trigonal NbWS3Te (P3m1), biaxially strained by +1.6% in the (0001) plane; PBE+D3(BJ); out-of-plane strain normal to (0001): -0.450 %
monoclinic TaHfSe4 (P2/m); rev-vdW-DF2; average DOS within approximately ±0.2 eV of the Fermi level: 0.367 states/eV per atom